Simulation summary

Q: What does MPB, on r²SCAN with the gap of HSE06 give for InMg₂CuSe₄ (space group Cm)?
A: The minimum pitch between two waveguides at 1310 nm is 1250 nm.

Q: What does MPB, on r²SCAN with the gap of HSE06 give for Sr3As4 (space group Fdd2)?
A: The minimum pitch between two waveguides at 1310 nm is 873 nm.

Task: estimate the MPB, on r²SCAN with the gap of HSE06 result for SnSe2 (space group I-42d).
Answer: minimum pitch between two waveguides at 1310 nm 1170 nm

Q: What does MPB, on r²SCAN with the gap of HSE06 give for 2H-tin disulfide (space group P-3m1)?
A: The minimum pitch between two waveguides at 1310 nm is 1206 nm.

Q: What does MPB, on r²SCAN+rVV10 with the gap of HSE06 give for MgZn2Se3 (space group Cc)?
A: The minimum pitch between two waveguides at 1310 nm is 1559 nm.